In-Ga-Zn oxide (amorphous, 1:2:1 metal atomic ratio), Ga atom (bonded to 4 O; 3.48 Å from the defect) at interstitial H (charge -1; as H on metal; nearest metals Zn at 1.5 Å, Ga at 2.1 Å, In at 3.3 Å, Zn at 3.4 Å and Ga at 3.5 Å) by r2SCAN (remark: such values missed their lab check; a learned potential made the glass; usually not the lowest form at this charge; includes a lasting rearrangement of the glass) => quadrupole coupling C_Q of ⁷¹Ga 26.7 MHz, field-gradient asymmetry η 0.10
amorphous form of InGaZnO4, Ga atom (bonded to 4 O at 1.82 to 1.88 Å), defect-free, quenched sample 4 by r2SCAN (remark: such values missed their lab check; a learned potential made the glass) => quadrupole coupling C_Q of ⁷¹Ga 16.3 MHz, field-gradient asymmetry η 0.87
In-Ga-Zn oxide (amorphous, 5:1:3 metal atomic ratio), Ga atom (bonded to 5 O; 2.60 Å from the defect) at an O vacancy (charge 0; the missing O was bonded to 3 In and 1 Ga; nearest metals In at 2.0 Å, In at 2.1 Å, In at 2.3 Å, Ga at 2.6 Å and In at 3.5 Å) by HSE06 on r²SCAN geometries (remark: such values missed their lab check; a learned potential made the glass; it may ionize in a larger cell) => quadrupole coupling C_Q of ⁷¹Ga 25.0 MHz
In-Ga-Zn oxide (amorphous, 1:3:2 metal atomic ratio), Ga atom (with a share of the trapped electrons; neighbours O at 1.84, 1.88 and 1.92 Å; nearest metal In at 2.65 Å; 4.57 Å from the defect) at interstitial H (charge -1; as a hydroxyl; nearest metals Ga at 2.4 Å, Zn at 2.5 Å, Zn at 2.5 Å, Zn at 2.7 Å and Ga at 2.7 Å) by r2SCAN (remark: such values missed their lab check; a learned potential made the glass; metals trap two of the electrons, and in HSE06 such forms are almost never as stable as charge +1; includes a lasting rearrangement of the glass; the sign means little, as η is near 1) => quadrupole coupling C_Q of ⁷¹Ga 12.1 MHz, field-gradient asymmetry η 0.95
In-Ga-Zn oxide (amorphous, 3:1:2 metal atomic ratio), Ga atom (bonded to 4 O at 1.84 to 1.88 Å) (the higher in coupling of 2 such), defect-free, quenched sample 4 by r2SCAN (remark: such values missed their lab check; a learned potential made the glass) => quadrupole coupling C_Q of ⁷¹Ga 9.8 MHz, field-gradient asymmetry η 0.17
In-Ga-Zn oxide (amorphous, 4:2:3 metal atomic ratio), Ga atom (bonded to 4 O at 1.80 to 1.85 Å), defect-free, quenched sample 3 by HSE06 on r²SCAN geometries (remark: such values missed their lab check; a learned potential made the glass) => quadrupole coupling C_Q of ⁷¹Ga -8.5 MHz
amorphous form of Ga2O3, Ga atom (bonded to 4 O; 3.65 Å from the defect) at an O vacancy holding two H (charge 0; as two H on metals; the missing O was bonded to 4 Ga; nearest metals Ga at 1.8 Å, Ga at 2.1 Å, Ga at 2.2 Å, Ga at 2.3 Å and Ga at 3.2 Å) by r2SCAN (remark: such values missed their lab check; a learned potential made the glass) => quadrupole coupling C_Q of ⁷¹Ga -18.8 MHz, field-gradient asymmetry η 0.65
In-Ga-Zn oxide (amorphous, 1:3:6 metal atomic ratio), Ga atom (neighbours O at 1.84, 1.90 and 1.91 Å; H at 1.56 Å; nearest metal Zn at 2.91 Å; 1.56 Å from the defect) at an O vacancy holding one H (charge +1; as H on metal; the missing O was bonded to 1 In, 1 Ga and 1 Zn; nearest metals Ga at 2.0 Å, Zn at 2.3 Å, In at 2.7 Å, Zn at 3.3 Å and Zn at 3.5 Å) by r2SCAN (remark: such values missed their lab check; a learned potential made the glass; includes a lasting rearrangement of the glass) => quadrupole coupling C_Q of ⁷¹Ga -28.3 MHz, field-gradient asymmetry η 0.77
amorphous In-Ga oxide (In:Ga = 1:1), Ga atom (bonded to 4 O; 1.87 Å from the defect) at an O vacancy (charge +2; the missing O was bonded to 1 In and 2 Ga; nearest metals Ga at 1.9 Å, In at 2.5 Å, Ga at 2.7 Å, In at 3.4 Å and Ga at 3.5 Å) by LAK on r²SCAN geometries (remark: such values missed their lab check; a learned potential made the glass; includes a lasting rearrangement of the glass) => quadrupole coupling C_Q of ⁷¹Ga 16.0 MHz
In-Ga-Zn oxide (amorphous, 4:1:1 metal atomic ratio), Ga atom (bonded to 5 O; 3.77 Å from the defect) at an O vacancy holding one H (charge -1; as H on metal; the missing O was bonded to 4 In; nearest metals Ga at 1.7 Å, In at 1.7 Å, In at 1.8 Å, In at 3.2 Å and Zn at 3.6 Å) by r2SCAN (remark: such values missed their lab check; a learned potential made the glass; it may ionize in a larger cell; metals trap two of the electrons, and in HSE06 such forms are almost never as stable as charge +1) => quadrupole coupling C_Q of ⁷¹Ga -15.1 MHz, field-gradient asymmetry η 0.43
In-Ga-Zn oxide (amorphous, 3:2:1 metal atomic ratio), Ga atom (bonded to 4 O at 1.83 to 1.87 Å), defect-free, quenched sample 1 by r2SCAN (remark: such values missed their lab check; a learned potential made the glass) => quadrupole coupling C_Q of ⁷¹Ga -14.9 MHz, field-gradient asymmetry η 0.80
In-Ga-Zn oxide (amorphous, 2:2:1 metal atomic ratio), Ga atom (bonded to 4 O at 1.81 to 1.89 Å) (the lower in coupling of 2 such), defect-free, quenched sample 6 by LAK on r²SCAN geometries (remark: such values missed their lab check; a learned potential made the glass) => quadrupole coupling C_Q of ⁷¹Ga 16.0 MHz
amorphous In-Ga-Zn oxide (In:Ga:Zn = 2:1:1), Ga atom (bonded to 4 O; 3.38 Å from the defect) at an O vacancy (charge 0; the missing O was bonded to 1 In, 1 Ga and 1 Zn; nearest metals Ga at 1.5 Å, In at 1.9 Å, Zn at 2.5 Å, Ga at 3.4 Å and Zn at 3.5 Å) by HSE06 on r²SCAN geometries (remark: such values missed their lab check; a learned potential made the glass) => quadrupole coupling C_Q of ⁷¹Ga 17.4 MHz
gallium zinc oxide (amorphous, 2 Ga per 1 Zn), Ga atom (bonded to 4 O; 3.07 Å from the defect) at an O vacancy holding two H (charge +2; as one H on metal and a hydroxyl; the missing O was bonded to 3 Ga; nearest metals Ga at 1.6 Å, Ga at 2.0 Å, Ga at 2.7 Å, Ga at 3.4 Å and Ga at 3.4 Å) by LAK on r²SCAN geometries (remark: such values missed their lab check; a learned potential made the glass; includes a lasting rearrangement of the glass) => quadrupole coupling C_Q of ⁷¹Ga 20.7 MHz